* PbGeCTe, sheet, -1% biaxial strain in its plane: DFT-LDA (remark: doubtful) density of states within about 0.2 eV of the Fermi energy 0.200 states/eV per atom
* O4 Si1 Sn1 (P2, No. 3), +2% uniaxial strain along [010], other dimensions held: PBEsol+D3 calculated VBM–CBM gap 2.11 eV